DFT results

monoclinic InGaPSb (space group No. 8) by r2SCAN => volume 27 Å³/atom
hexagonal intermetallic TiPt2Ga (space group No. 194) by r2SCAN => volume 16 Å³/atom
orthorhombic intermetallic VIrRh4 (space group No. 65) by MACE-MPA-0 (machine-learned potential) => volume 14 Å³/atom
orthorhombic CuAgZnBr4 (copper silver zinc bromide) (space group No. 16) by r2SCAN => volume 28 Å³/atom